Simulation summary

Nb4N3 (I4/mmm), O trapped at a vacancy of Nb, the lowest of the inequivalent Nb sites, O next to 5 Nb, host N displaced off the lattice sites; r2SCAN meta-GGA (remark: not checked against measurements; the lowest interstitial has a host atom off its site, which may take a high barrier to reach; in the undisturbed crystal it would dissolve less, bind to vacancies more strongly and perhaps move faster); vacancy trapping energy of interstitial oxygen neglecting zero-point energy (positive when trapping is favorable): 1.43 eV; ZPE-corrected binding energy of interstitial oxygen to the vacancy (positive for attraction): 1.42 eV